First-principles data

According to r²SCAN+rVV10, Rb2KInBr4 in P2/m has a m_e* along b of 0.41 m₀, an electron mass 13° off the ab-plane normal of 0.62 m₀ and an electron effective mass at 13° from the a axis of 1.5 m₀. At the r²SCAN+rVV10 level, AgTeSe in P1 shows a hole effective mass at 17° from the c* axis of 0.26 m₀, a hole effective mass at 19° from the a axis of 1.4 m₀ and an effective mass of holes at 19° to the b-axis of 3.1 m₀. According to r²SCAN, TiNb2 in C2/m has a R(450 nm) of 55 %, a R(550 nm) of 59 %, a R(633 nm) of 62 % and a R(650 nm) of 63 %. According to r²SCAN+U shifted to the HSE06 gap, Mn3SiO4F2 in Pnma has a RI at 589 nm (along a) of 1.70, a b-axis refractive index at 589 nm of 1.70 and a n_c(589 nm) of 1.71. According to r²SCAN, Gd3GaN in Pm-3m has an ε_2 at 3 eV excluding the intraband (Drude) term of 12 and an ε_2 at 5 eV excluding the intraband (Drude) term of 7.5. At the r²SCAN level, SrRu2O6 in P-31m shows a zz component of the Sr electric-field-gradient tensor in its principal axis system of -2.58 ×10²¹ V/m², a η_Q(Sr) of 0.00, an abs(C_Q) for Sr of 19.0 MHz, a highest nuclear quadrupole resonance frequency of strontium of 3.17 MHz, a zz component of the Ru electric-field-gradient tensor in its principal axis system of 4.98 ×10²¹ V/m² and a η_Q(Ru) of 0.00. According to r²SCAN, SrPtGa3 in Cmcm has an avg. Bader vol. (Sr) of 18.3 Å3, an avg. Bader vol. (Pt) of 26.8 Å3 and an avg. Bader vol. (Ga) of 18.5 Å3. At the r²SCAN level, Ti2Nb4Ge5 in Ibam shows a lightness (L*) of 76, an a* value of 0.00, a yellowness (b*) of 0.00 and a CIELAB chroma of 0.00.